Tc2KCs3O8 [C2/m] | DFT-r2SCAN | conduction-band effective mass along b 3.5 m0 | electron effective mass at 11° from the a axis 3.6 m0 | effective electron mass at 11° to the ab-plane normal 5.5 m0
C12H14N4O5 [P-1] | r2SCAN+rVV10 | effective electron mass at 18° to the ab-plane normal 5.2 m0